At the a mean-field microkinetic model on r2SCAN+rVV10//rev-vdW-DF2 (worse than guessing on published processes) level, thermal ALD of CoSi2 on Si-terminated CoSi2(111) from Co(EtCp)2, then SiH3Cl (doses: 10 Pa for 2 s then 100 Pa for 10 s, with 5 s purges) (remark: this model missed its lab check; growth from the precursor alone may be false; the model has no sink for the precursor's carbon, so any that stays limits growth; no growth of CoSi2, with solid C favoured; that may be false, as this functional puts deposition too far uphill; not yet steady) shows a net per-cycle Co growth at 300 °C of 0.00 atoms/nm² and a net per-cycle Si growth at 300 °C of 0.00 atoms/nm².